DFT results

We ran HSE06 on O_ad on free-standing ML GaSe (remark: the same atoms are lower as another defect; not checked against measurements) and found that its binding energy of the free neutral atom to the sheet (positive if bound) is 2.74 eV.
We ran transition-state theory on HSE06-D3(BJ)//r2SCAN+rVV10 on bis(ethylcyclopentadienyl)ruthenium adsorbed on a full inhibitor layer of (dimethylamino)trimethylsilane (bound by SiMe3(NMe2) + H* → SiC3H9* + C2H7N; 2.8 per nm²) on model native oxide of Cu: Cu2O(100), bridging OH coverage 5.6 per nm² (1.43 nm² cell) (remark: not checked against measurements; with estimated vibrations) and found that its Arrhenius activation energy of molecular desorption (250 °C) is 0.65 eV, its log10 of the rate constant of molecular desorption in s⁻¹ (150 °C) is 10.5, its log10 of the rate constant of molecular desorption in s⁻¹ (250 °C) is 12.0 and its log10 of the rate constant of molecular desorption in s⁻¹ (350 °C) is 13.0.
When the etch step (*Ge)(*GeH)2GeH + HCl(g) → (*Ge)(*GeH)2GeCl + H2(g) (HCl replacing H) on Ge(110), with one H on each top Ge atom (1.36 nm² cell) is calculated with r2SCAN+rVV10, the length of the new Ge-Cl bond in the product is 2.21 Å.
When splitting of CHCHCCH* into co-products C2H2* and CHC* on the (110) face of molybdenum is calculated with r2SCAN+rVV10//rev-vdW-DF2 (remark: not checked against measurements), the reaction energy (each species adsorbed separately) is -1.09 eV.
We ran r2SCAN on HSE06 geometries on the (Zn_{In}–H_{i}) defect complex in bixbyite In2O3 (charge +1, spin 1/2, on the In site with 6 O at a mean 2.19 Å, about C1 symmetry, nucleus: Zn with 4 O at 1.97 to 2.12 Å, part of the defect, 2.61 Å from the atom with the most spin) and found that its quadrupole coupling eQVzz/h of ⁶⁷Zn is -9.77 MHz and its net spin on the atom (in its Voronoi cell) is 0.012 electrons.
When MoOF4 adsorbed on pristine Cu(111) (0.88 nm² cell) is calculated with transition-state theory on optB88-vdW//r2SCAN+rVV10 (remark: not checked against measurements), the Arrhenius activation energy of molecular desorption (250 °C) is 0.65 eV, the log10 of the rate constant of molecular desorption in s⁻¹ (150 °C) is 8.5, the log10 of the rate constant of molecular desorption in s⁻¹ (250 °C) is 10.0, the log10 of the rate constant of molecular desorption in s⁻¹ (350 °C) is 11.0 and the log10 of the rate constant of molecular desorption in s⁻¹ (450 °C) is 11.7.
When a C atom (in C2H3O; bonded to 3 H and C) of reacted acetic acid (split into C2H3O (on Ir and O) and OH (on Ir)) on (2×2) phase of fcc-site O on Ir(111) at 1/4 ML coverage (coverage 0.98 per nm²) is calculated with PBEsol ΔSCF on r2SCAN+rVV10 geometries (remark: other products may be lower), the core-level C 1s binding energy (from the Fermi level, calibrated to one measured line) is 284.63 eV.
When one NH3 molecule in BPSG with an atomic ratio B:P:Si = 3:2:14 (modeled as Si28B6P4O75) (at one cell's bottleneck, in a ring of 9 Si, 1 P and 10 O atoms, centred 2.12 Å from the nearest atom of the undisturbed glass, closest contact H to O 1.93 Å) is calculated with transition-state theory on r2SCAN+rVV10 (remark: not checked against measurements; the glass is a bond-switching model; may hold only below about 10^-1 Pa; a lower path may be missing; uncertain by an order of magnitude or more; a real film may be far more permeable), the log10 of the permeability in mol/(m s Pa) (that cell's, dilute gas, 25 °C) is -26.8.
When the gas-phase reaction [In(NCO)3]2 → 2 In(NCO)3 is calculated with CCSD(T)//PBE0-D3(BJ) (remark: not checked against measurements), the dissociation enthalpy at 298 K is 180.2 kJ/mol.
We ran HISS + one-dimensional multiphonon theory with HSE06 coupling on Ca_{Al} in alpha-Al2O3 (R-3c) (net spin 3 μB at charge +2 and 2 μB at charge +1) (remark: the spin is unsure; such values missed their lab check badly, and real capture can be far faster) and found that its direct multiphonon capture cross-section at 300 K (hole capture at charge +1) is 5.1e-20 cm².
When single Mo atom on Se-deficient freestanding monolayer 1T-HfSe2, one Se atom removed from the top surface is calculated with RPBE on r2SCAN+rVV10 geometries (remark: not checked against measurements), the barrier to pass through the sheet from where it lands (from above) is 1.50 eV and the barrier to pass through the sheet from where it lands (from below) is 1.70 eV.
We ran rev-vdW-DF2 on the reaction MoH2Cp2* → MoHCp2* + H* on Si-terminated tetragonal MoSi2(112) precovered with 15.7 Si per nm² (1.65 nm² cell) (remark: the barrier may be far too high, as the path may not begin at the reactant's lowest pose; the search may have missed a lower arrangement of the layer; the layer is metastable) and found that its Mo-H distance in the transition state (breaking bond) is 2.02 Å, its magnitude of the transition state's imaginary frequency (rigid slab) is 187 cm-1, its net Bader charge on the adsorbate in the transition state is -0.19 e and its zero-point correction to the forward barrier is -0.10 eV.
We ran transition-state theory on RPBE with r2SCAN+rVV10's prefactor on a lone Au adatom at a square-microfaceted A step on Al(111) (remark: the same calculation in r2SCAN+rVV10 missed its lab check on barriers; the prefactor is assumed, and may be tenfold off; only a scale, as the barrier is under 3 kT) and found that its rate per path of descending the step by exchange (25 °C) is 3.5e+11 s⁻¹, its rate per path of descending the step by exchange (100 °C) is 4.6e+11 s⁻¹, its rate per path of descending the step by exchange (250 °C) is 6.4e+11 s⁻¹ and its rate per path of descending the step by exchange (400 °C) is 7.6e+11 s⁻¹.
We ran r2SCAN-D4//PBE0-D3(BJ) on the gas-phase reaction SeH(NHMe) → SeH + NHMe (remark: not checked against measurements) and found that its bond dissociation enthalpy at 298 K is 201.5 kJ/mol.
When Al_{Mo} in hexagonal MoP (P-6m2) is calculated with r2SCAN (remark: not checked against measurements), the solution energy (against bulk Al and bulk Mo) is 2.33 eV.
When the second intermediate in the aqueous cleavage of the Ga-As bond of Ga(OH)2(H2O)-AsH2 (a cluster model of GaAs) by H3PO4 (6 further explicit waters, etchant at 1 mol/L, a path on which the metal first binds the new group; at this point: with the bond whole and a new group other than water on the metal) is calculated with ωB97M-V/SMD//B3LYP-D4, the Ga-As Wiberg bond order (bond to the leaving group) is 0.69, the intrinsic atomic orbital charge on the central Ga is 1.15 e and the intrinsic atomic orbital charge on the leaving As is 0.40 e.